Q: What does HSE06 on r²SCAN geometries give for an O atom (bonded to 1 In and 3 Zn at 1.93 to 2.26 Å) in amorphous In-Zn-O with In:Zn = 1:5 (non-defective cell, melt-quench realization 4) (remark: such values missed their lab check; a learned potential made the glass)?
A: The ¹⁷O QCC (C_Q) is -1.31 MHz.

Task: estimate the CCSD(T)//ωB97X-D3(BJ) result for the gas-phase dissociative ionization e⁻ + Y(NH2)(NMe2)2 → Y(NMe2)2⁺ + NH2 + 2 e⁻ (remark: not checked against measurements).
Answer: thermochemical threshold at 0 K 9.37 eV

Q: What does r²SCAN+rVV10 give for antipolar o-HfO2 (Pbca) with 3.12% of cation sites occupied by La and 3.12% by V (no applied stress, one SQS realization with cell contents Hf30LaVO64) (remark: not checked against measurements)?
A: The smallest of the three pseudocubic lattice parameters is 5.002 angstrom, the second-longest pseudocubic lattice parameter is 5.060 angstrom and the longest pseudocubic lattice constant is 5.224 angstrom.

Task: estimate the PBEsol on r²SCAN geometries result for sodium impurity atoms dissolved in cubic RhAl (Pm-3m, #221) (Δμi ≤ 0 and vacancy E_f ≥ 0 as the only bounds on the rich limits, no limits from other compounds) (remark: the same calculation in r2SCAN missed its lab check; this route is in doubt).
Answer: equilibrium activation energy Q for diffusion via Rh vacancies in the Rh-rich limit, measured from its lowest-energy site 8.81 eV, equilibrium activation energy for diffusion by the Al vacancy mechanism, relative to its most stable site (Rh-rich limit) 2.32 eV, equilibrium activation energy for diffusion by the Rh vacancy mechanism, relative to its most stable site (Al-rich limit) 3.37 eV and equilibrium activation energy Q for diffusion via Al vacancies in the Al-rich limit, measured from its lowest-energy site 4.62 eV

Q: What does HSE give for F_O-P_Si in tetragonal HfSiO4 (I41/amd, #141) (ground-state structure at each charge state q) (remark: the pair may not be bound; not checked against measurements)?
A: The charge-state +2 relaxation volume, Fermi level pinned to the valence band edge is 1.5 Å^3, the relaxation volume for q = +2, EF at the CBM is 9.4 Å^3, the strain derivative of the defect formation energy, dE_f/dε, for biaxial tension in the (001) plane, q = +2, EF at the VBM is -43 meV/%, the strain sensitivity of the defect formation energy under [100] uniaxial tensile stress, signed minimum over orientations (q = +2, Fermi level at VBM) is -50 meV/% and the maximum strain derivative of the defect formation energy over orientations, uniaxial tension along [100], charge state +2, Fermi level at the VBM is 10 meV/%.

Q: What does HISS give for an N dangling bond (backed by two Si) with added CH3 near the interface of Si4O5N2 on Si(001) (4.5 Å into the amorphous Si4O5N2 from interface 2) (remark: one site in one model; shallow levels aren't counted; a lower structure may be missing)?
A: The single stable charge state over the full range of EF in the Si gap is 0.00 e.

Task: estimate the r²SCAN result for a Ga atom (with a share of the trapped electrons; neighbours O at 1.85, 1.85 and 2.03 Å; nearest metal Ga at 2.49 Å; 1.55 Å from the defect) at an O vacancy holding one H (charge -1; as H on metal; the missing O was bonded to 2 Ga and 1 Zn; nearest metals Ga at 1.5 Å, Ga at 1.5 Å, Zn at 2.0 Å, Zn at 3.8 Å and In at 3.8 Å) in amorphous InGaZnO4 (remark: such values missed their lab check; a learned potential made the glass; metals trap two of the electrons, and in HSE06 such forms are almost never as stable as charge +1; the sign means little, as η is near 1).
Answer: C_Q(⁷¹Ga) 31.6 MHz and ηQ 0.94

Q: What does RPBE give for Au diffusion along the Rh(111)/Ti-terminated TiN(111) coincidence interface (commensurate 16:13 interface supercell, rotated 13.9°, TiN strained -0.4%/-0.4%) (remark: the same calculation in r2SCAN missed its lab check; an idealized interface; metastable, as the host can rebuild around the defect)?
A: The activation energy for diffusion along [-101] (including any defect formation energy) is 2.90 eV, the activation energy for diffusion along [1-21] (including any defect formation energy) is 2.90 eV, the minimum activation energy over directions, referenced to bulk diffusion is -0.29 eV and the activation energy in the easiest direction minus the bulk value, plus the segregation energy is -0.60 eV.

Task: estimate the r²SCAN result for a suspended 1.23 nm diameter [001]-oriented nanowire of orthorhombic TiSi2 (Cmcm, #63) (30 atoms per unit cell, composition Ti10Si20) (remark: not checked against measurements).
Answer: E − E_bulk per atom at 0 K 0.550 eV per atom and surface excess energy based on nominal area at 0 K 1.91 J/m^2

Q: What does rev-vdW-DF2 give for a 4-atom Sn nanocluster on the (101) face of α-cristobalite SiO2 carrying 2.4 Me3SiO groups/nm² and 2.4 OH groups/nm² (unreacted with the surface) (remark: the same calculation in r2SCAN+rVV10 missed its lab check; may include a change of the surface itself)?
A: The E_upright/heaped − E_flat is -0.06 eV.

Task: estimate the CCSD(T)//ωB97X-D3(BJ) result for the gas-phase dissociative ionization e⁻ + Zr(OEt)2 → Zr(OEt) + OEt⁺ (rearranged) + 2 e⁻ (remark: not checked against measurements; a ground state's spin is unsure).
Answer: thermochemical threshold at 0 K 11.25 eV

Task: estimate the binary-encounter-Bethe (BEB) theory on G0W0 levels//ωB97X-D3(BJ) result for gaseous HfCl3(dmp) (name: trichloro(3-dimethylaminopropyl)hafnium) (remark: not checked against measurements).
Answer: total EI cross section (10 eV) 0.0794 Å², total EI cross section (12 eV) 0.799 Å², total EI cross section (15 eV) 4.63 Å², total EI cross section (20 eV) 11.9 Å², total EI cross section (30 eV) 22.0 Å² and total EI cross section (50 eV) 29.8 Å²

Task: estimate the r²SCAN result for Si on La's site in hexagonal La2O3 (P-3m1) (charge +1, nearly C3v symmetry).
Answer: average Si–O bond length over 4 bonds to the defect Si 1.656 angstrom and total spin magnetic moment 0 μB

Task: estimate the HSE06//r²SCAN+rVV10 result for the removal of one surface atom as H2O(g) on rearranged form of bare monoclinic ZrO2(001), after adsorbing 8.4 HCl per nm² (1.07 nm² cell) (remark: not checked against measurements; a rebuilt layer, which a real surface needn't reach; an upper bound).
Answer: energy of removal at the most favourable site found, using surface ligands where any are needed 1.25 eV

Q: What does binary-encounter-Bethe (BEB) theory on G0W0 levels//ωB97X-D3(BJ) give for gaseous SOI2 (name: diiodooxosulfur) (remark: not checked against measurements)?
A: The Maxwellian electron-impact ionization rate coefficient at Te = 2 eV is 6.7e-16 m³/s, the Maxwellian electron-impact ionization rate coefficient at Te = 3 eV is 4.9e-15 m³/s, the Maxwellian electron-impact ionization rate coefficient at Te = 5 eV is 2.8e-14 m³/s and the Maxwellian electron-impact ionization rate coefficient at Te = 10 eV is 1.3e-13 m³/s.

Q: What does r²SCAN give for an O atom (bonded to 1 In and 3 Zn at 1.97 to 2.05 Å) in amorphous In-Zn-O with In:Zn = 1:2 (non-defective cell, melt-quench realization 5) (remark: such values missed their lab check; a learned potential made the glass)?
A: The ¹⁷O QCC (C_Q) is -3.15 MHz and the ηQ is 0.77.